First-principles data

formula  space group  case  theory  remark  result
Mn-Zn-Ga compound MnZnGa$_{2}$  P4/mmm  Re substituting for Mn (Re$_\text{Mn}$), 1 in 8  PBEsol+DMFT  -  maximum long-time d-shell magnetic moment in the paramagnetic phase 2.723 Bohr magnetons; maximum equal-time d-shell moment 3.042 Bohr magnetons
Ir-Rh compound Ir$_{3}$Rh  Pm$\bar{3}$m  (1 1 1) facet, 8.8 Å film  r2SCAN+SOC  doubtful: it includes the strain energy of another functional's geometry  surface energy σ 2.41 J/m²
V2Se  P4/nmm  Te substituting for Se, 1 in 8  r2SCAN+rVV10  -  energy of substitution 1.09 eV
EuTiO$_{3}$Cl  C2/m  -  DFT (r2SCAN)  -  volume 15.4 Å^3/atom
barium manganese platinum oxide BaMnPtO$_{6}$  P312  -  LDA+U  -  largest single-site spin moment (m$_{max}$) 2.769 Bohr magnetons
Ba-Sr-Ir-Al compound BaSrIrAl  Cm  -  DFT-PBEsol  -  electronic density of states near the Fermi level (within about 0.4 eV) 0.829 states/eV per atom; G$_{H}$ 7.59 GPa; modulus of elasticity (Hill average) 20.62 GPa; ν$_{VRH}$ 0.359; polycrystalline longitudinal elastic wave velocity v$_{l}$ 2.505 km s⁻¹; v$_{t}$ (polycrystal) 1.175 km s⁻¹
Sc-Ag-Zn compound Sc$_{4}$AgZn$_{5}$  P4/mmm  (1 1 0) facet, 6.9 Å film  DFT-PBEsol  -  electronic density of states near the Fermi level (within about 0.2 eV) 0.914 states/eV per atom
Zr-Mo-Fe compound Zr$_{2}$MoFe$_{3}$  R$\bar{3}$m  Y substituting for Zr (Y$_\text{Zr}$), 1 in 12  r2SCAN+rVV10  doubtful: it includes the strain energy of another functional's geometry  energy of substitution 0.80 eV
calcium tantalum arsenide CaTaAs$_{2}$  R$\bar{3}$m  La substituting for Ca (La$_\text{Ca}$), 1 in 7  DFT (r2SCAN)  -  energy of substitution -0.45 eV
Au (gold)  R$\bar{3}$m  -  r2SCAN+D3(BJ)  -  unit-cell edge length a 2.888 Å; c-axis lattice parameter 7.150 Å
RbYTl2Cl6  R3  neutral Cl vacancy (site 2 of 2), 30-atom cell  WC  doubtful: the run may have ended in a false, metastable or unconverged electronic or spin state  M$_{tot}$ per cell 0.001 Bohr magnetons; largest single-site spin moment (m$_{max}$) 0.000 Bohr magnetons
In$_{8}$Te$_{3}$Se$_{4}$S  Pm  neutral interstitial O (O$_\text{i}$), 32-atom cell, from the pure elements  HSE06+D3(BJ)  doubtful: it includes the strain energy of another functional's geometry  energy of formation -1.71 eV
Li$_{4}$CuNBr$_{2}$  Immm  -  hybrid DFT (HSE06)  doubtful  directionally averaged hole effective mass (harmonic mean) 1.191 m₀
titanium molybdenum aluminum carbide TiMoAlC  P6$_{3}$mc  (11$\bar{2}$0) facet, 7.5 Å film  HISS  -  electronic density of states near the Fermi level (within about 0.2 eV) 0.308 states/eV per atom
Pt-Ag compound Pt$_{3}$Ag$_{2}$  I4/mmm  (1 1 0) facet, 7.8 Å film  HISS  -  electronic density of states near the Fermi level (within about 0.2 eV) 0.469 states/eV per atom
BiSbGe$_{2}$O$_{7}$  C2  -  SevenNet-l3i5 (machine-learned potential)  -  highest zone-center phonon frequency of the computed cell 843.2 cm⁻¹
Y-Zn-In compound Y$_{8}$Zn$_{2}$In  C2/m  -  optPBE-vdW  -  electronic density of states near the Fermi level (within about 0.4 eV) 0.969 states/eV per atom
cobalt titanium silicide CoTi$_{2}$Si$_{2}$  P4/mbm  (1 0 0) facet, 5.9 Å film  HSEsol  -  work function φ 4.18 eV
Ti$_{3}$Ir$_{2}$NiInAl$_{2}$  Amm2  -  DFT-PBEsol  -  electronic density of states near the Fermi level (within about 0.4 eV) 0.482 states/eV per atom
SrGaAlSe4  P4/nbm, tetragonal  -  PET-OMat-S (machine-learned potential)  -  volume 27.8 Å^3/atom
Zr10Si7  P-31m  -  BEEF-vdW  -  electronic density of states near the Fermi level (within about 0.4 eV) 0.625 states/eV per atom
Hf2VS4Se2  C2/m  sheet, 2 layers  rVV10  -  electronic density of states near the Fermi level (within about 0.2 eV) 0.475 states/eV per atom; spin polarization P close to the Fermi level 89.95 %; largest single-site spin moment (m$_{max}$) 1.106 Bohr magnetons
KNbO3  P4mm  Ca substituting for K, 25% Ca  DFT (LDA)  doubtful  M$_{tot}$ per cell 0.002 Bohr magnetons; largest single-site spin moment (m$_{max}$) 0.000 Bohr magnetons
LuSn2  Cmcm  (001) surface, 6.4 Å film  DFT-PBEsol  -  calculated energy gap 0.00 eV